Task: estimate the HSE06 result for yttrium replacing aluminum (Y$_{Al}$) in alpha-alumina (q = +1, S = 1/2, approximately C1 symmetry).
Answer: spin population summed over all Al atoms -0.02 electrons, spin population summed over all O atoms 1.01 electrons and spin population summed over all Y atoms 0.01 electrons